DFT results

[BLYP] TiAlAs2 (P-4m2, tetragonal): mean density of states in a window of roughly ±0.2 eV centred on EF = 0.858 states/eV per atom, Fermi-surface average of vF = 1.700 10⁵ m/s, DOS spin polarization near EF = 88.92 %, largest local spin magnetic moment μ_spin = 0.873 μ_B
[GGA-PBEsol] GeSSe, free-standing 2D crystal, +1.5% biaxial strain in its plane: lowest optical phonon frequency at Γ (imaginary shown as negative) = 132.5 1/cm